Simulation summary

ScAl13N14 [P3] by r²SCAN -> static dielectric constant 8.7
NaSc2ZrO2N2 [R-3m] by r2SCAN+rVV10 -> least plasma energy over polarisations 0.02 eV, ratio of the second-greatest to the greatest of the three principal plasma energies 1, share of sunlight that a flat surface absorbs 48 %, transmittance of daylight through a film 10 nm thick 97 %, plasmonic quality −ε1/ε2 at 633 nm 7.33, reflectance at 633 nm 79 %
PbHgTi2O6 [R3] by r²SCAN -> net magnetic moment 0.00 μB per atom
NbTcB₃(131) surface [Cmcm, No. 63] by r²SCAN -> work function 4.68 eV